DFT results

1. C2H6(ads) on Ni(111): RPBE//rev-vdW-DF2 (remark: the same calculation in rev-vdW-DF2 missed its lab check) adsorption energy, with more negative values meaning stronger binding 0.17 eV, formation energy referenced to gas-phase CH4 and H2 0.99 eV
2. aniline adsorbed on dried amorphous SiO2, with strained, exposed Si and 1.4 free OH per nm², coverage 0.69 × 10¹⁴ cm⁻², molecular state: RPA+rSE@PBEsol//r²SCAN+rVV10 (remark: the same calculation in CCSD(T)-corrected RPA+rSE missed its lab check; one small patch, and a learned potential made the glass; the surface is metastable, as it has a lower form) E_ad (negative values indicate attraction to the surface) -1.80 eV
3. ZrCl4 adsorbate on a hydroxylated TiO2(001) anatase surface with a terminal OH coverage of 4.7 per nm², coverage 0.78 × 10¹⁴ cm⁻², molecular state: rev-vdW-DF2//r²SCAN+rVV10 (remark: not checked against measurements; the real surface's reconstruction is left out) E_ad (negative values indicate attraction to the surface) -1.24 eV
4. WCl6/α-Al2O3(0001) adsorption system, fluorinated surface with 15.3 bridging fluorine atoms/nm², coverage 0.73 × 10¹⁴ cm⁻², molecular state: r²SCAN+rVV10 (remark: not checked against measurements) E_ad (negative values indicate attraction to the surface) -0.38 eV
5. Al/Ni-terminated NiAl(110) with adsorbed HF: rev-vdW-DF2 (remark: this method missed its lab check) adsorption energy, with more negative values meaning stronger binding -0.23 eV
6. atomic O adsorbed on bare Al(111), coverage 0.91 per nm²: RPA@PBEsol//r²SCAN+rVV10 (remark: not checked against measurements) E_ad (negative values indicate attraction to the surface) -6.98 eV
7. cyclo[CH2CH2CH2CH2CH2] adsorbed on N/Ti-terminated TiN(100): RPBE//rev-vdW-DF2 (remark: the same calculation in rev-vdW-DF2 missed its lab check) adsorption energy, with more negative values meaning stronger binding 0.28 eV, formation energy referenced to gas-phase CH4 and H2 4.39 eV
8. Me3SiNMe2/Rh(111) (clean surface), coverage 1.01 × 10¹⁴ cm⁻², molecular state: rev-vdW-DF2 (remark: the same calculation in r2SCAN+rVV10 missed its lab check) E_ad (negative values indicate attraction to the surface) -1.21 eV